- Al2O3 on Ga-terminated GaAs(001), As atom (bonded to 3 Ga at 2.37 to 2.46 Å and 1 Mg at 2.50 Å; bonded to the added Mg; 2.2 Å into the GaAs from the interface) at a Ga dangling bond (backed by two As and one O) with Mg in place of the Ga (charge 0; at the interface) in a stack: HSE06 ΔSCF (remark: atoms' shifts narrowly missed their lab check; one small model of the interface; includes a wider rearrangement of the stack; atoms move off their sites; the defect has rebonded away from its first site) As 3d XPS peak shift towards higher binding energy from the mean peak position inside defect-free GaAs -0.67 eV